Computed values

[hybrid DFT (HSE06)] 4H-SiC in P63mc, complex of a sulfur-on-carbon substitution and a vanadium-on-silicon substitution, 4H polytype, charge +2, spin 1/2, on the quasi-cubic site of C and the quasi-cubic site of Si, about Cs symmetry, nucleus: S with 3 Si at 2.19 to 2.20 Å and 1 V at 2.38 Å, part of the defect, 2.38 Å from the atom with the most spin (remark: the isotropic part lacks core polarization): ³³S A-tensor eigenvalue with the smallest absolute value = -8.57 MHz, ³³S HFC tensor principal component (intermediate in magnitude) = -8.89 MHz, ³³S HFC tensor principal component (largest in magnitude) = -10.7 MHz